DFT results

Formula, Symmetry, Theory, Result, experiment
Cu5Pd12Sr2, R-3m, r2SCAN, "resistivity × MFP, worst axis 22.4 ×10⁻¹⁶ Ω m²", -
AlTaSi, Fdd2, r2SCAN, "resistivity × MFP, worst axis 17.2 ×10⁻¹⁶ Ω m²", -
PmTlNa2I6, R3, r2SCAN+rVV10, electric field gradient Vzz at Tl 3.00 ×10²¹ V/m²; η of the EFG at Tl 0.00, -
Zn11AgY, C2/m, r2SCAN, average Bader volume of Y 16.3 Å^3; average Bader volume of Ag 18.3 Å^3; average Bader volume of Zn 15.2 Å^3, -
Ca3Au3In, Pnma, r2SCAN, single-crystal elastic constant C44 36.3 GPa; single-crystal elastic constant C55 19.9 GPa; single-crystal elastic constant C66 28.5 GPa, -
Sn6PTe3S2, C2/m, r2SCAN+rVV10, occupation n_5s per Sn atom 1.8; Sn 5s-band center vs. EF (occupied states) -6.14 eV; occupation n_5p per Sn atom 1.9; occupation n_3p per P atom 3.7; P 3p-band center vs. EF (occupied states) -3.29 eV; occupation n_5s per Te atom 1.8, -
SnCd2Sc, P4/mmm, r2SCAN, imaginary part of the interband dielectric function at 3 eV 13; imaginary part of the interband dielectric function at 5 eV 7.2, -
SnCe2H2, I4/mmm, r2SCAN, Ce–H nearest-neighbor distance 2.37 Å; Ce–Sn nearest-neighbor distance 3.40 Å, -
Sn2NiLa, Cmcm, r2SCAN, average Bader charge of La 1.48 e; average Bader charge of Ni -0.64 e; average Bader charge of Sn -0.42 e, -
NaB3O7H4, C2/c, r2SCAN shifted to the HSE06 gap, long-wavelength limit of the optical refractive index n∞ 1.50; high-frequency dielectric constant ε∞ 2.25; 589 nm refractive index 1.51; optical birefringence (λ → ∞) 0.093; optical birefringence at 589 nm 0.095; Abbe coefficient 88, "refractive index = 1.429 (ameghinite, single crystal, at 589 nm, least principal value)"
Ti2C, P-3m1, r2SCAN, Ti–C nearest-neighbor distance 2.11 Å, -
Al2Au3Pd2, C2/m, r2SCAN, K0 153 GPa, -
Cs2AgCeCl6, Fm-3m, r2SCAN+U, E_hull 4 meV/atom; ρ_calc 3.69 g/cc, -
ordered W0.5Mo0.5B, Amm2, r2SCAN, dNN(B–B) 1.85 Å; Mo–B nearest-neighbor distance 2.32 Å; W–B nearest-neighbor distance 2.32 Å, -
Y2BrCl2, C2/m, r2SCAN+rVV10, E_hull 0.0 meV/atom; cohesive energy per atom 4.65 eV atom⁻¹; ρ_calc 4.11 g/cc, -
Ni7Co, P-6m2, r2SCAN, imaginary part of the interband dielectric function at 3 eV 11; imaginary part of the interband dielectric function at 5 eV 3.8, -
GaMoNbC, P63mc, r2SCAN, formation energy per atom -0.37 eV atom⁻¹, -
IrSn3S8, R-3m, r2SCAN+rVV10, ε′(633 nm) 8.9; dielectric loss factor ε″ at 633 nm wavelength 1.8, -
Sn2InMnS5, P21, r2SCAN, TCW -294 K, -
Ag2RuY2, I4/mmm, r2SCAN, absorption cross section per unit volume of a small sphere in water from 400 to 700 nm 20 μm²/μm³; absorption cross section per unit volume of a small sphere in water from 700 to 1350 nm 5.5 μm²/μm³, -
NiKAsF6, P3, r2SCAN+U, electron effective mass m* 14.00 m₀, -
AgCeOTe, P4/nmm, r2SCAN shifted to the HSE06 gap, long-wavelength limit of the optical refractive index n∞ 2.57; high-frequency dielectric constant ε∞ 6.59; 589 nm refractive index 2.74; optical birefringence (λ → ∞) 0.081; optical birefringence at 589 nm 0.121; energy at which direct absorption first reaches 1 per micrometre 2.40 eV, -
BeY4I5, C2/m, r2SCAN+rVV10, mean atomic volume 32.4 Å3/atom, -
ScGdO2, R-3m, r2SCAN, mean atomic volume 17.4 Å3/atom, -
PuCuH2Cl8, P-1, r2SCAN+rVV10, μ_Cu -0.58 Bohr magnetons; μ_Pu 3.87 Bohr magnetons, -
BiInTi6, Amm2, r2SCAN, 3d-projected local density of states at the Fermi level per eV per titanium atom 0.88; 5s-projected local density of states at the Fermi level per eV per indium atom 0.008; 5p-projected local density of states at the Fermi level per eV per indium atom 0.17; 6s-projected local density of states at the Fermi level per eV per bismuth atom 0.006; 6p-projected local density of states at the Fermi level per eV per bismuth atom 0.078, -
Pt5Ni, C2/m, r2SCAN, μ_Ni 1.18 Bohr magnetons, -
TlPd2, Pnma, r2SCAN, unscreened Drude ħω_p 4.78 eV; smallest principal Drude plasma energy ħω_p 2.95 eV; plasmonic FOM (−Re ε/Im ε) at 633 nm 0.48; fraction of incident sunlight absorbed by an opaque specimen 36 %; luminous transmittance of a 10 nm thick film 28 %; bandwidth of hyperbolic dispersion 0.00 eV, -
CsCeSe2O8, P-3, r2SCAN, formation energy per atom -1.67 eV atom⁻¹, -
V4MoRu3, Pmmm, r2SCAN, average Bader volume of V 9.6 Å^3; average Bader volume of Mo 16.5 Å^3; average Bader volume of Ru 17.9 Å^3, -
LaTlK2F8, P2/m, r2SCAN, occupation n_5d per La atom 0.9; occupied La 5d band centre relative to the VBM -2.14 eV; occupation n_4f per La atom 0.2; occupied La 4f band centre relative to the VBM -1.30 eV; occupation n_2p per F atom 5.6; occupied F 2p band centre relative to the VBM -1.26 eV, -
C13H16O3, P21, r2SCAN+rVV10, average Bader volume of C 9.3 Å^3; average Bader volume of H 6.4 Å^3; average Bader volume of O 15.0 Å^3, -